Simulation summary

Compound, Symmetry, Case, Functional, Average distance between the defect O atom and 3 neighboring W atoms [angstrom]
2H-WSe2, P63/mmc, "O on Se's site next to a vacancy of Se, 2H polytype, at the measured lattice, charge 0, C3v symmetry", PBEsol, 2.047